Calculated properties

## Ag11CuSn3Sb in Pmm2, neutral silver monovacancy (VAg) (site 2 of 6), relative to the pure elements, supercell of 32 atoms
DFT-PBEsol results
formation energy: 0.28 eV

## Y2PTe in R3m, La substituting for Y (3-fold site), 1 in 14
r²SCAN+SOC results
density of states within about 0.4 eV of the Fermi level: 0.426 states/eV per atom

## SrCa2Zn2Ga7 in R-3m
hybrid DFT (HSE06) results
theoretical band gap: 0.00 eV

## Sr2Bi3 in Pnna, (001) face, film thickness 13.1 Å
hybrid DFT (HSE06) results
remark: doubtful: it includes the strain energy of another functional's geometry
surface energy: 0.58 J/m²

## TaRuGe in P-6m2, (11-20) face, film thickness 8.5 Å
r²SCAN+rVV10 results
work function: 4.55 eV

## Gd2Co7-type La2Ni7
DFT (r2SCAN) results
density: 8.665 g/cm³
mean distance to the nearest neighbour: 2.545 Å
lattice constant a: 4.991 Å
lattice constant c: 36.70 Å
mean distance from La to its 16 nearest neighbours: 3.067 Å
measured: La2Ni7 (Ce2Ni7 type, P63/mmc): density = 8.345 g/cm³ (single crystal, 293 K, X-ray density, single-crystal X-ray diffraction)

## hexagonal InGaO3, chromium substitutional on gallium (CrGa), substitution level 1/6
DFT (r2SCAN) results
theoretical widest gap near the Fermi level: 1.090 eV
measured: undoped InGaO3 (β-Ga2O3 type, C2/m): band gap = 3.3 eV (approximate)

## Co2Hf3Ge4 in C2/m, (010) face, film thickness 4.0 Å
DFT (LDA) results
density of states within about 0.2 eV of the Fermi level: 0.791 states/eV per atom